Formula, Symmetry, System, Theory, Remark, Result
hexagonal TiMoSe₂Te₂, "P6̄m2, No. 187", under biaxial strain of +1.6% in the (0001) plane, PBE+D3(BJ), -, a-axis length 3.463 angstrom; cell parameter along the c axis 13.20 angstrom; density ρ 6.745 g/cm^3; mean nearest-neighbour distance 2.656 angstrom; shortest center-to-vertex distance in the Ti coordination polyhedron 2.742 angstrom; longest Ti–neighbour distance in the first coordination sphere 2.742 angstrom
orthorhombic magnesium hafnium oxide MgHf₂O₅, "Cmcm, No. 63", "+2.25% uniaxial deformation along [001], cell otherwise fixed", DFT-PBEsol, -, stress along the uniaxial loading direction (positive for tension) 5.441 GPa
tetragonal GeOSe, "P4/nmm, No. 129", -, DFT-PBEsol, -, volume per atom 19 Å³/atom
monoclinic Co-Ni-Cu compound CoNiCu, "C2, No. 5", -, r2SCAN+rVV10, doubtful: it includes the strain energy of another functional's geometry, heat of formation 0.1 eV per atom